Simulation summary

Crystal & Symmetry & Theory & Electrons per atom (filled shells, Au 5d) & Band centre from the Fermi level (filled shells, Au 5d) [eV] & Electrons per atom (filled shells, Ga 4s) & Band centre from the Fermi level (filled shells, Ga 4s) [eV] & Electrons per atom (filled shells, Ga 4p) & Band centre from the Fermi level (filled shells, Ga 4p) [eV] \\
\hline
Ca$_3$AuGa$_3$Sn$_2$ & P-62m & DFT (r2SCAN) & 9.6 & -5.10 & 1.3 & -6.20 & 2.4 & -3.14 \\